Simulation summary

DFT-HSE06 gives Be on Ga's site next to O on As's site in zinc-blende GaAs (space group F-43m) (charge -1, spin 1/2, about Cs symmetry, nucleus: As with 4 Ga at 2.44 to 2.46 Å, 2.46 Å from the atom with the most spin, mean of 2 alike) (remark: this charge is never the stable one; the isotropic part lacks core polarization; in a test radical the isotropic part was over 25% off the all-electron value) a ⁷⁵As hyperfine principal component A$_{1}$ (ordered by increasing magnitude) of 73.0 MHz, a principal HFCC A(⁷⁵As), intermediate in magnitude of 77.7 MHz and a ⁷⁵As A-tensor principal value A$_{3}$ (ordered by increasing magnitude) of 118 MHz.